Calculated properties

Within r2SCAN meta-GGA, largely disordered LaZr in contact with amorphous Al2O3, with 4.5 O/nm² at the interface (remark: a learned potential made the glass; this method failed its lab check) is found to have an effective work function (EWF) of 3.244 eV.
crystalline MoZrC2 in contact with amorphous Al2O3, with 7 O/nm² at the interface was studied in r2SCAN meta-GGA (remark: a learned potential made the glass; this method failed its lab check), where its effective work function (EWF) equals 4.659 eV.
Within r2SCAN meta-GGA, NbTc on amorphous Al2O3 (remark: a learned potential made the glass; this method failed a lab check: effective work function on HfO₂) is found to have an effective work function (EWF) of 4.022 eV.
Sr3Ti in contact with amorphous ZrO2 was studied in r2SCAN meta-GGA (remark: a learned potential made the glass; this method failed a lab check: effective work function on HfO₂), where its effective work function (EWF) equals 3.554 eV.
Within r2SCAN meta-GGA, crystalline TaC on amorphous Al2O3 with 7 O/nm² between them (remark: a learned potential made the glass; this method failed its lab check) is found to have an effective work function (EWF) of 4.188 eV.
Within r2SCAN meta-GGA, Ta in contact with amorphous ZrO2 (remark: a learned potential made the glass; this method failed a lab check: effective work function on HfO₂) is found to have an effective work function (EWF) of 3.960 eV.
Within r2SCAN meta-GGA, La3Ni in contact with amorphous SiO2 (remark: a learned potential made the glass) is found to have an effective work function (EWF) of 3.112 eV and a Φm of the separated electrode of 2.632 eV.
Within r2SCAN meta-GGA, crystalline ReRu in contact with amorphous HfO2, with 4.5 O/nm² at the interface (remark: a learned potential made the glass; this method failed its lab check) is found to have an effective work function (EWF) of 4.773 eV.
Within r2SCAN meta-GGA, Ti3Fe in contact with amorphous ZrO2 (remark: a learned potential made the glass; this method failed a lab check: effective work function on HfO₂) is found to have an effective work function (EWF) of 3.727 eV.
Fe3Cu in contact with amorphous SiO2 was studied in r2SCAN meta-GGA (remark: a learned potential made the glass), where its effective work function (EWF) equals 4.080 eV, its Φm of the separated electrode equals 4.184 eV and its unrelaxed work of separation equals 0.867 J m⁻².
crystalline Zr3W in contact with amorphous Al2O3, with 4.5 O/nm² at the interface was studied in r2SCAN meta-GGA (remark: a learned potential made the glass; this method failed its lab check), where its effective work function (EWF) equals 3.692 eV.
Within r2SCAN meta-GGA, crystalline MoNb in contact with amorphous HfO2, with 2 O/nm² at the interface (remark: a learned potential made the glass; this method failed its lab check) is found to have an effective work function (EWF) of 3.962 eV.